Computed values

formula & functional & remark & gate electrode EWF [eV] \\
\hline
a-Al$_{2}$O$_{3}$–crystalline Zr interface & DFT-r2SCAN & a learned potential made the glass; this method failed its lab check & 3.602 \\